crystal & case & theory & remark & core-level C 1s binding-energy shift (relative to C bonded to H, C and N in gaseous imidazole, 1.37 and 1.37 Å from its heavy neighbours) [eV] & initial-state part of the C 1s shift (relative to C bonded to H, C and N in gaseous imidazole, 1.37 and 1.37 Å from its heavy neighbours) [eV] & final-state (screening) part of the C 1s shift (relative to C bonded to H, C and N in gaseous imidazole, 1.37 and 1.37 Å from its heavy neighbours) [eV] \\
\hline
amorphous SiO$_2$ with 4.1 Si-CH$_3$ groups/nm² & C atom (in a molecule with no bond to the surface; bonded to H, C and N; 1.4 Å below the adsorbate-free surface's top heavy atom) of intact adsorbed imidazole, coverage 0.69 per nm² & r2SCAN ΔSCF on r2SCAN+rVV10 geometries & not checked against measurements; one small patch, and a learned potential made the glass & -1.41 & -0.45 & -0.96 \\